According to phonons alone in r²SCAN, at 300 K, tetragonal Ti₆C₂N [P4₂/mnm] has an electron mean free path λ at 300 K (r2SCAN, with any SOC correction) of 4.8 nm and a phonon-limited electrical resistivity at 300 K of 27.58 uOhm cm.
According to the Boltzmann equation for a metal (on r²SCAN's electron-phonon coupling, with PBEsol's spin-orbit correction), orthorhombic Lu₃HfAs₄ [Cmmm] has an electron mean free path λ at 300 K (r2SCAN, with any SOC correction) of 13.3 nm, a r2SCAN electron-phonon resistivity at 300 K, SOC-corrected where applicable of 18.64 uOhm cm, an electrical resistivity of a square nanowire 8 nm wide at 300 K (r2SCAN, with any SOC correction) of 31.3 uOhm cm, a τ_Drude(300 K) of 15.3 fs, a resistivity anisotropy ρ_max/ρ_min (r2SCAN, with any spin-orbit correction) of 1.14 and a ρ_ph(300 K) along the best-conducting direction (r2SCAN, SOC-corrected where applicable) of 17.23 uOhm cm.
At the phonons alone in r²SCAN, at 300 K level, tetragonal LaRhP [I4₁md] shows an electron mean free path λ at 300 K (r2SCAN, with any SOC correction) of 3.1 nm and a phonon-limited electrical resistivity at 300 K of 71.68 uOhm cm.
According to phonons alone in r²SCAN, at 300 K, hexagonal SrGaGe [P6₃/mmc] has an electron mean free path λ at 300 K (r2SCAN, with any SOC correction) of 3.0 nm and a r2SCAN electron-phonon resistivity at 300 K, SOC-corrected where applicable of 105.36 uOhm cm.